Simulation summary

According to r2SCAN+rVV10, Sn adatom at a close-packed Nb(110) step (remark: this method missed its lab check on barriers; the program warned about an electronic state; the slab's magnetism may be an artefact) has a hopping barrier on the upper terrace of 0.229 eV, a barrier for descending the step by a hop, from its upper edge of 0.975 eV, a Ehrlich-Schwoebel barrier by a hop (descent saddle less terrace saddle) of 0.719 eV, a barrier for descending the step by exchange, from its upper edge of 0.372 eV and a Ehrlich-Schwoebel barrier by exchange (descent saddle less terrace saddle) of 0.116 eV.
According to PBEsol, Bi adatom at a close-packed Cu(100) step (remark: the same calculation in r2SCAN+rVV10 missed its lab check on barriers) has a hopping barrier on the upper terrace of 0.549 eV, a hopping barrier along the step's foot of 0.238 eV, a barrier for descending the step by a hop, from its upper edge of 1.075 eV, a Ehrlich-Schwoebel barrier by a hop (descent saddle less terrace saddle) of 0.482 eV, a barrier for descending the step by exchange, from its upper edge of 0.600 eV and a Ehrlich-Schwoebel barrier by exchange (descent saddle less terrace saddle) of 0.007 eV.
At the r2SCAN+rVV10 level, Ni adatom at a close-packed Ir(100) step (remark: this method missed its lab check on barriers; functionals disagree on its spin) shows a hopping barrier on the upper terrace of 0.904 eV, a hopping barrier along the step's foot of 0.798 eV, a barrier for descending the step by a hop, from its upper edge of 1.173 eV, a Ehrlich-Schwoebel barrier by a hop (descent saddle less terrace saddle) of 0.312 eV, a barrier for descending the step by exchange, from its upper edge of 1.661 eV and a Ehrlich-Schwoebel barrier by exchange (descent saddle less terrace saddle) of 0.799 eV.
At the RPBE level, a single Pt adatom at a close-packed step of Ta(110) (remark: the same calculation in r2SCAN+rVV10 missed its lab check on barriers) shows a hopping barrier on the upper terrace of 0.630 eV, a hopping barrier along the step's foot of 0.563 eV, a barrier for descending the step by a hop, from its upper edge of 0.963 eV, a Ehrlich-Schwoebel barrier by a hop (descent saddle less terrace saddle) of 0.456 eV, a barrier for descending the step by exchange, from its upper edge of 0.996 eV and a Ehrlich-Schwoebel barrier by exchange (descent saddle less terrace saddle) of 0.489 eV.
According to RPBE, one Ni adatom at the triangular-microfaceted B step of the Hf(0001) surface (remark: the same calculation in r2SCAN+rVV10 missed its lab check on barriers) has a hopping barrier on the upper terrace of 0.214 eV, a barrier for descending the step by exchange, from its upper edge of 0.692 eV and a Ehrlich-Schwoebel barrier by exchange (descent saddle less terrace saddle) of 0.427 eV.
According to RPBE, Ni adatom at a close-packed Rh(100) step (remark: the same calculation in r2SCAN+rVV10 missed its lab check on barriers) has a hopping barrier on the upper terrace of 0.748 eV, a hopping barrier along the step's foot of 0.595 eV, a barrier for descending the step by a hop, from its upper edge of 0.955 eV, a Ehrlich-Schwoebel barrier by a hop (descent saddle less terrace saddle) of 0.258 eV, a barrier for descending the step by exchange, from its upper edge of 1.022 eV and a Ehrlich-Schwoebel barrier by exchange (descent saddle less terrace saddle) of 0.325 eV.
At the r2SCAN+rVV10 level, Ni adatom at a close-packed Al(100) step (remark: this method missed its lab check on barriers; the adatom is metastable, as it's lower once it enters or rearranges the surface; it may sink or react before it hops) shows a hopping barrier on the upper terrace of 1.754 eV, a hopping barrier along the step's foot of 0.851 eV, a barrier for descending the step by a hop, from its upper edge of 0.775 eV, a Ehrlich-Schwoebel barrier by a hop (descent saddle less terrace saddle) of -0.947 eV, a barrier for descending the step by exchange, from its upper edge of 0.475 eV and a Ehrlich-Schwoebel barrier by exchange (descent saddle less terrace saddle) of -1.248 eV.
At the r2SCAN+rVV10 level, one Mn adatom at the triangular-microfaceted B step of the Os(0001) surface (remark: this method missed its lab check on barriers) shows a hopping barrier on the upper terrace of 0.206 eV, a hopping barrier along the step's foot of 0.264 eV, a barrier for descending the step by a hop, from its upper edge of 0.562 eV and a Ehrlich-Schwoebel barrier by a hop (descent saddle less terrace saddle) of 0.483 eV.